{"compound": "orthorhombic SrSnSe₂", "space_group": "Pmc2₁", "method": "vdW-DF", "energy relative to the Cm phase [meV atom⁻¹]": 4.75}
{"compound": "tetragonal SrRh₂SiGe", "space_group": "I4mm", "method": "vdW-DF-cx", "remark": "doubtful: it includes the strain energy of another functional's geometry", "energy relative to the Cm phase [meV atom⁻¹]": -4.50}
{"compound": "rhombohedral ordered Mg₀.₅Zn₀.₅O", "space_group": "R-3m", "method": "GGA-PBEsol", "energy relative to the Cm phase [meV atom⁻¹]": -3.70}
{"compound": "CrB-type CuZr", "method": "LDA", "remark": "doubtful: it includes the strain energy of another functional's geometry", "energy relative to the Cm phase [meV atom⁻¹]": 6.43}